Simulation summary

At the transition-state theory on r2SCAN+rVV10 (no better than guessing on published processes) level, the initial uptake of (2,4-dimethylpentadienyl)(ethylcyclopentadienyl)ruthenium after the inhibitor 3-hexyne (100 Pa; a full layer wherever it stays) on bare (100)-oriented TiN relative to amorphous Si3N4 with surface group densities of 4.3 nm⁻² for NH2 and 4.3 nm⁻² for NH (precursor at 10 Pa) (remark: this method missed its lab check on sticking probabilities; first steps on ideal surfaces, not a film's selectivity; one patch of a glass that a learned potential made; the slab has a lower form; this approach missed its lab check on selectivity; uptake on Si3N4 may be too low; uptake on TiN(100) is rough) shows a log10 of the uptake rate on TiN(100) over that on Si3N4 (250 °C) of -30.7 and a log10 of the uptake rate on TiN(100) over that on Si3N4 (350 °C) of -26.7.